First-principles data

At the r2SCAN+rVV10 level, Hf2S10Ti2Zr [P3m1, trigonal] shows a unit-cell parameter a of 3.561 angstrom and a unit cell dimension c of 29.04 angstrom.
At the r2SCAN meta-GGA level, Pb at the Pt position (PbPt) (next to 4 Co, 4 Ni and 4 Pt) in CoNi2Pt2 [I4mm, tetragonal] (site fraction 1/10) shows a unit-cell parameter a of 2.704 angstrom, a unit cell dimension c of 17.80 angstrom, a mean distance between the dopant and its 12 nearest neighbours of 2.765 angstrom and a ΔV/V (per-atom volumes) of 2.571 %.